DFT results

Q: What does r2SCAN meta-GGA give for the (131) surface of Ti3Rh2Pt [Cmmm] (ending in Ti3Rh2Pt over Ti3Rh2Pt)?
A: The mean of the two principal surface stresses (tension positive) is 2.3 N/m.

Q: What does r2SCAN with HSE06 band edges give for Al vacancy in GaAlP2 [P-4m2] (remark: further charges may be stable)?
A: The (+1/+3) defect level above the top of the valence band is 0.63 eV, the (+1/+3) defect level below the bottom of the conduction band is 1.65 eV, the (-3/-2) defect level above the top of the valence band is 1.73 eV and the (-3/-2) defect level below the bottom of the conduction band is 0.56 eV.

Task: estimate the r2SCAN meta-GGA result for a Heusler GaFeCo2(110) slab (top layer GaFeCo2, then GaFeCo2).
Answer: magnetic moment within the atomic spheres of the uppermost Fe atoms 3.04 Bohr magnetons and magnetic moment within the atomic spheres of the uppermost Co atoms 1.65 Bohr magnetons

Q: What does r2SCAN meta-GGA give for the (011) surface of Sc3HfCo4 [Pmmm] (ending in ScCo over ScCo and HfCo)?
A: The work function φ is 3.44 eV.

Q: What does r2SCAN meta-GGA give for an AlAu3Mg2(130) slab [Cmmm, No. 65] (top layer half a layer of Mg2Al, then Au)?
A: The work function φ is 3.69 eV.

Task: estimate the r2SCAN meta-GGA result for a SnCuNd3S7(10-10) slab [P63, No. 173] (top layer half a layer of Cu, then S, from the bulk band edges) (remark: 4f levels left out).
Answer: conduction band minimum below the vacuum level 3.68 eV

Task: estimate the DD-RSH-CAM result for a lanthanum-on-mercury substitution (La_Hg) in ZnHg2Te3 [Cc, No. 9] (site 4a: 0 0.08 0).
Answer: (0/+1) defect level above the top of the valence band 0.89 eV and (0/+1) defect level below the bottom of the conduction band 0.00 eV

Q: What does r2SCAN+rVV10 give for Tc2MnO8 [C2/m, No. 12]?
A: The nearest-neighbour bond length d(Tc–O) is 1.69 Å and the nearest-neighbour bond length d(Mn–O) is 2.07 Å.

Q: What does r2SCAN with HSE06 band edges give for La on Sr's site in scheelite SrWO4 [I41/a] (remark: further charges may be stable)?
A: The no. of unpaired electrons for defect charge +1 is 0.00 and the no. of unpaired electrons for defect charge 0 is 1.

Q: What does r2SCAN with HSE06 band edges give for a molybdenum-on-vanadium substitution (Mo_V) in VNaO2F2 [P21, No. 4] (remark: further charges may be stable; Its formation energy is below zero at every Fermi level, so either the crystal takes up this defect in bulk, or a competing phase that would limit it isn't listed)?
A: The (0/+1) defect level above the top of the valence band is 2.70 eV and the (0/+1) defect level below the bottom of the conduction band is 1.16 eV.

Task: estimate the r2SCAN meta-GGA result for a dilute Se solute in NiRhP [P4/nmm] (remark: it replaces P; with a chemical potential of -1.65 eV for the replaced atom).
Answer: solution energy relative to the elemental solute 0.51 eV

Task: estimate the r2SCAN meta-GGA result for the (100) surface of PtIn2 [Fm-3m] (ending in Pt over 2 In).
Answer: work function φ 4.60 eV